Simulation summary

- HfO2 (Pca21), C on O's site next to C on O's site, charge +1, spin 1/2, on the O site with 4 Hf at a mean 2.18 Å and the O site with 4 Hf at a mean 2.18 Å, about C1 symmetry, nucleus: Hf with 6 O at 1.97 to 2.48 Å and 2 C at 2.27 to 2.29 Å, 2.27 Å from the atom with the most spin: DD-PBE0 on HSE06 geometries (remark: hardly checked against measurements for such a metal; the electron may be partly the host's own; the orbital term is left out, and may be large; the isotropic part lacks core polarization) isotropic ¹⁷⁷Hf hyperfine coupling a -19.6 MHz, axial ¹⁷⁷Hf hyperfine coupling b (A∥ = a + 2b) 6.01 MHz
- ZrHfO$_4$ (Pc), Ag on the Hf site (AgHf), polar orthorhombic phase, Hf and Zr in alternate (001) planes, charge -2, spin 1/2, about C1 symmetry, nucleus: Hf with 7 O at 2.05 to 2.26 Å, 3.7 Å from the atom with the most spin: HSE06 (remark: hardly checked against measurements for such a metal; the isotropic part lacks core polarization) isotropic ¹⁷⁷Hf hyperfine coupling a 2.14 MHz, axial ¹⁷⁷Hf hyperfine coupling b (A∥ = a + 2b) 0.79 MHz